First-principles data

| formula | symmetry | measured | method | remark | result |
|---|---|---|---|---|---|
| orthorhombic V$_2$O$_3$ | Iba2 | - | hybrid DFT (HSE06) | - | high-frequency dielectric constant ε$_∞$ 5.07; index of refraction 2.25; birefringence magnitude 0.008; electronic zero-frequency reflectivity R(0) 0.148; electronic polarisability 7.15 Å³ per formula unit |
| trigonal SrMgNiF$_6$ | P$\bar{3}$1c | - | r2SCAN+U and HSE06 | - | high-frequency dielectric constant ε$_∞$ 2.04; ionic permittivity 3.87; index of refraction 1.43; birefringence magnitude 0.010; electronic zero-frequency reflectivity R(0) 0.031; electronic polarisability 7.62 Å³ per formula unit |
| Cs3SbO3 | P213 | - | r2SCAN and r2SCAN+rVV10 | - | high-frequency dielectric constant ε$_∞$ 3.27; ionic permittivity 4.55; index of refraction 1.81; birefringence magnitude 0.000; electronic zero-frequency reflectivity R(0) 0.083; electronic polarisability 19.2 Å³ per formula unit |
| orthorhombic Ag$_2$GeSeS$_2$ | Cmc2$_1$ | - | hybrid DFT (HSE06) | - | high-frequency dielectric constant ε$_∞$ 6.75; index of refraction 2.60; birefringence magnitude 0.205; electronic zero-frequency reflectivity R(0) 0.197; electronic polarisability 22.2 Å³ per formula unit |
| rhombohedral Ca$_3$Si$_9$B$_{36}$C | R3m | - | hybrid DFT (HSE06) | - | high-frequency dielectric constant ε$_∞$ 8.27; index of refraction 2.88; birefringence magnitude 0.064; electronic zero-frequency reflectivity R(0) 0.234; electronic polarisability 83.2 Å³ per formula unit |
| Ba2Si3O8 | P21 | Ba2Si3O8 (P21/c): refractive index = 1.645 (at 589 nm, greatest principal value) | DFT (r2SCAN) | - | high-frequency dielectric constant ε$_∞$ 2.68; ionic permittivity 5.65; index of refraction 1.64; birefringence magnitude 0.025; electronic zero-frequency reflectivity R(0) 0.059; electronic polarisability 17.5 Å³ per formula unit |
| ZrGeF6 | Fm-3m | - | DFT (r2SCAN) | has imaginary modes | high-frequency dielectric constant ε$_∞$ 2.38; ionic permittivity 34.6; index of refraction 1.54; birefringence magnitude 0.000; electronic zero-frequency reflectivity R(0) 0.046; electronic polarisability 11.6 Å³ per formula unit |
| orthorhombic La$_4$O$_4$SeS$_2$ | Amm2 | - | hybrid DFT (HSE06) | - | high-frequency dielectric constant ε$_∞$ 5.26; index of refraction 2.29; birefringence magnitude 0.407; electronic zero-frequency reflectivity R(0) 0.154; electronic polarisability 31.7 Å³ per formula unit |
| tetragonal Zn$_2$TeS | P$\bar{4}$m2 | - | hybrid DFT (HSE06) | - | high-frequency dielectric constant ε$_∞$ 6.30; index of refraction 2.51; birefringence magnitude 0.007; electronic zero-frequency reflectivity R(0) 0.185; electronic polarisability 14.5 Å³ per formula unit |
| orthorhombic Sr(N$_3$)$_2$ | Fddd | - | hybrid DFT (HSE06) | - | high-frequency dielectric constant ε$_∞$ 2.80; index of refraction 1.67; birefringence magnitude 0.361; electronic zero-frequency reflectivity R(0) 0.064; electronic polarisability 9.35 Å³ per formula unit |
| orthorhombic CaCu$_2$O$_3$ | Cmmm | - | r2SCAN and HSE06 | - | high-frequency dielectric constant ε$_∞$ 4.76; ionic permittivity 6.88; index of refraction 2.18; birefringence magnitude 0.581; electronic zero-frequency reflectivity R(0) 0.138; electronic polarisability 9.44 Å³ per formula unit |
| monoclinic NaN$_3$ | - | NaN3 (R-3m): electronic permittivity = 2.2, refractive index = 1.38 (in the basal plane), size of the birefringence = 0.36 (at 589 nm) | hybrid DFT (HSE06) | - | high-frequency dielectric constant ε$_∞$ 2.33; index of refraction 1.53; birefringence magnitude 0.426; electronic zero-frequency reflectivity R(0) 0.043; electronic polarisability 4.10 Å³ per formula unit |
| triclinic AgGeF$_6$ | P$\bar{1}$ | - | hybrid DFT (HSE06) | - | high-frequency dielectric constant ε$_∞$ 2.48; index of refraction 1.57; birefringence magnitude 0.173; electronic zero-frequency reflectivity R(0) 0.050; electronic polarisability 8.16 Å³ per formula unit |
| orthorhombic CaPdF$_5$ | Immm | - | hybrid DFT (HSE06) | - | high-frequency dielectric constant ε$_∞$ 3.11; index of refraction 1.76; birefringence magnitude 0.548; electronic zero-frequency reflectivity R(0) 0.076; electronic polarisability 10.7 Å³ per formula unit |
| BaBi2Al2O7 | R32 | - | hybrid DFT (HSE06) | - | high-frequency dielectric constant ε$_∞$ 3.25; index of refraction 1.80; birefringence magnitude 0.116; electronic zero-frequency reflectivity R(0) 0.082; electronic polarisability 21.8 Å³ per formula unit |
| CuScSnSeS2 | Cmcm | - | hybrid DFT (HSE06) | - | high-frequency dielectric constant ε$_∞$ 10.3; index of refraction 3.21; birefringence magnitude 0.245; electronic zero-frequency reflectivity R(0) 0.276; electronic polarisability 22.3 Å³ per formula unit |
| orthorhombic CaCl$_2$·2H$_2$O | Pbcn | - | hybrid DFT (HSE06) | - | high-frequency dielectric constant ε$_∞$ 2.42; index of refraction 1.56; birefringence magnitude 0.008; electronic zero-frequency reflectivity R(0) 0.047; electronic polarisability 9.72 Å³ per formula unit |
| orthorhombic DyAgSe$_2$ | P2$_1$2$_1$2$_1$ | - | DFT (r2SCAN) | - | high-frequency dielectric constant ε$_∞$ 7.74; ionic permittivity 9.17; index of refraction 2.78; birefringence magnitude 0.121; electronic zero-frequency reflectivity R(0) 0.222; electronic polarisability 16.4 Å³ per formula unit |
| tetragonal BaLa$_2$PdO$_5$ | P4/mbm | - | hybrid DFT (HSE06) | - | high-frequency dielectric constant ε$_∞$ 4.76; index of refraction 2.18; birefringence magnitude 0.073; electronic zero-frequency reflectivity R(0) 0.138; electronic polarisability 18.7 Å³ per formula unit |
| rhombohedral CoIn(BO$_3$)$_2$ | R$\bar{3}$ | - | hybrid DFT (HSE06) | - | high-frequency dielectric constant ε$_∞$ 4.06; index of refraction 2.02; birefringence magnitude 0.164; electronic zero-frequency reflectivity R(0) 0.113; electronic polarisability 11.0 Å³ per formula unit |
| AgMgF4 | P21/c | - | hybrid DFT (HSE06) | - | high-frequency dielectric constant ε$_∞$ 2.57; index of refraction 1.60; birefringence magnitude 0.101; electronic zero-frequency reflectivity R(0) 0.053; electronic polarisability 6.14 Å³ per formula unit |
| rhombohedral Zr$_3$TiS$_8$ | R$\bar{3}$m | - | r2SCAN and r2SCAN+rVV10 | - | high-frequency dielectric constant ε$_∞$ 8.93; ionic permittivity 49.4; index of refraction 2.99; birefringence magnitude 1.084; electronic zero-frequency reflectivity R(0) 0.249; electronic polarisability 46.9 Å³ per formula unit |
| orthorhombic BaCaSn | Pnma | - | DFT (r2SCAN) | - | high-frequency dielectric constant ε$_∞$ 14.2; ionic permittivity 11.9; index of refraction 3.76; birefringence magnitude 0.168; electronic zero-frequency reflectivity R(0) 0.336; electronic polarisability 22.2 Å³ per formula unit |
| tetragonal SrCaMo$_2$O$_8$ | I$\bar{4}$m2 | - | hybrid DFT (HSE06) | - | high-frequency dielectric constant ε$_∞$ 3.02; index of refraction 1.74; birefringence magnitude 0.086; electronic zero-frequency reflectivity R(0) 0.072; electronic polarisability 18.2 Å³ per formula unit |